[ωB97M-V/SMD//B3LYP-D4 with no outer waters] [Ge(HO2)(OH)5]2− in water, octahedral, singlet, ligand bound by 1 O, protonated at O; ligand, in any protonation state: peroxide: WBI between Ge and the ligand's donor O = 0.47, lowest Ge–OH Wiberg bond index = 0.51, largest Wiberg index between germanium and any coordinated OH⁻ = 0.57